Calculated properties

| Compound | Space group | Case | Functional | Result |
|---|---|---|---|---|
| In | I4/mmm | Ni substituting for In, 1 in 32 | HSE06 | DOS within ~0.4 eV of E_F 0.412 states/eV per atom |
| tetragonal Al4AgNi2Co | P4/mmm | neutral Va_Ag center, 32-atom cell | LDA | DOS within ~0.4 eV of E_F 0.485 states/eV per atom; spin polarization near the Fermi level -10.01 %; maximum local spin moment 0.534 Bohr magnetons |